PBEsol+SOC predicts that Fe7RhNi2 (space group P3m1) (remark: doubtful) has a D(E) averaged from about 0.2 eV below to about 0.2 eV above E$_{F}$ of 1.253 states/eV per atom, a max. atomic spin moment m$_{s}$ of 2.419 μ_B and a max. abs. orbital moment on a single atom of 0.065 μ_B.
rVV10 gives NiOF$_{3}$ (space group No. 12) (remark: doubtful) a max. atomic spin moment m$_{s}$ of 1.896 μ_B.
HSE06 hybrid DFT gives InGa$_{4}$P$_{4}$Sb (space group No. 44) (-2% biaxial strain parallel to (001)) a theoretical minimum direct band gap of 0.850 eV, an E(ε) − E(0) of 7.627 meV per atom and an average of the two in-plane principal stresses (tension taken as positive) of -2.676 GPa.
r²SCAN+rVV10 predicts that AlB$_{2}$N$_{3}$ (space group No. 164) has a cell volume per atom of 11.0 Å³ per atom.